LaScBi2Al4O12 (space group P-42m); SevenNet-0+D3(BJ) (machine-learned potential) (remark: doubtful: the cell and its end members may not have kept one structure); formation energy referenced to the P42/mcm phases of LaBiAl2O6 and ScBiAl2O6: -6.513 meV per atom